Q: What does r2SCAN give for ordered CuSe0.5S0.5 (space group P-4m2)?
A: The Vzz(S) is 1.39 ×10²¹ V/m², the EFG asymmetry parameter η at the S site is 0.00, the S quadrupolar coupling constant CQ (absolute value) is 2.33 MHz and the highest NQR transition frequency for S is 1.16 MHz.